[HSE06 hybrid DFT] orthorhombic calcium zirconate: calculated smallest direct band-gap energy Eg,dir = 5.64 eV, calculated fundamental gap including spin–orbit effects = 5.63 eV
[r2SCAN+rVV10] Ga2BaSe4 in Cccm, no. 66: calculated smallest direct band-gap energy Eg,dir = 2.32 eV
[HSE06 hybrid DFT] SbB3O6 in C2, no. 5: calculated smallest direct band-gap energy Eg,dir = 5.85 eV
[HSE06 hybrid DFT] Ho2TeSe2 in Fddd (remark: 4f levels left out): calculated smallest direct band-gap energy Eg,dir = 1.33 eV, calculated fundamental gap including spin–orbit effects = 1.19 eV
[HSE06 hybrid DFT] CuAu-I AlGaAs2: calculated smallest direct band-gap energy Eg,dir = 1.97 eV, calculated fundamental gap including spin–orbit effects = 1.76 eV
[HSE06 hybrid DFT] Lu2Ba3O6 in I4/mmm, no. 139: calculated smallest direct band-gap energy Eg,dir = 3.89 eV, crystallographic density Dx = 7.18 g cm⁻³, energy relative to competing phases = 21 meV/atom
[HSE06 hybrid DFT] ZnCd3Se4 in P-43m, no. 215: calculated smallest direct band-gap energy Eg,dir = 1.70 eV, calculated fundamental gap including spin–orbit effects = 1.56 eV
[HSE06 hybrid DFT] HfTlF5 in P2_1/c, no. 14: calculated smallest direct band-gap energy Eg,dir = 5.98 eV
[HSE06 hybrid DFT] Yb(NO3)3 in P21/c: calculated smallest direct band-gap energy Eg,dir = 3.99 eV
[HSE06 hybrid DFT] BaZr(BO3)2 (barium zirconium borate) in R-3c, no. 167: calculated smallest direct band-gap energy Eg,dir = 6.03 eV
[HSE06+D3] Ga4CdSb4Se in Imm2, no. 44: calculated smallest direct band-gap energy Eg,dir = 1.00 eV, calculated fundamental gap including spin–orbit effects = 0.83 eV, crystallographic density Dx = 5.75 g cm⁻³, energy relative to competing phases = 27 meV/atom
[HSE06 hybrid DFT] chalcopyrite silver gallium sulfide in I-42d, no. 122: calculated smallest direct band-gap energy Eg,dir = 2.29 eV [measured: band gap 2.7 eV (chalcopyrite, 298 K)]